DFT results

With r2SCAN, we obtain for BaAsF₅ (P1̄) an elastic constant C24 of 2.4 GPa, an elastic constant C25 of 3.3 GPa, an elastic constant C26 of -3.8 GPa, an elastic constant C34 of 4.7 GPa, an elastic constant C35 of -5.8 GPa and an elastic constant C36 of -2.8 GPa.

Calculations on Y₃Zn₂Al₃ (Cmcm) with r2SCAN yield an elastic constant C11 of 137 GPa, an elastic constant C12 of 44.1 GPa, an elastic constant C13 of 48.1 GPa, an elastic constant C22 of 140 GPa, an elastic constant C23 of 36.2 GPa and an elastic constant C33 of 135 GPa.

With r²SCAN+rVV10, we obtain for CrSe₃ (P2₁/m) an elastic constant C44 of 11.1 GPa, an elastic constant C55 of 13.9 GPa, an elastic constant C66 of 8.7 GPa, an elastic constant C15 of -4.8 GPa, an elastic constant C25 of 2.3 GPa and an elastic constant C35 of 5.4 GPa.

Calculations on V₆Al₂C (Immm) with r2SCAN yield an elastic constant C44 of 122 GPa, an elastic constant C55 of 123 GPa and an elastic constant C66 of 84.1 GPa.